* Al substituting for Cu at the metastable form of the coincidence interface of Al-terminated θ-CuAl2(001) with Ta-terminated WC-type TaN(0001), 1 antisite/1.08 nm², 3:15 surface-cell match, twist angle 15°, strain in TaN of 0.1% and -3.7%: DFT (PBEsol) (remark: the same calculation in r2SCAN missed its lab check; an idealized interface, with no sites tried inside the TaN; the clean interface may be only metastable; the fracture surfaces are metastable; a lower, rearranged form on a fracture surface isn't counted; may depend strongly on the coverage; the conductor would break within itself first) Rice-Wang change in the work of separation per antisite atom (negative if embrittling) (antisite atom on the TaN fracture surface) -0.09 eV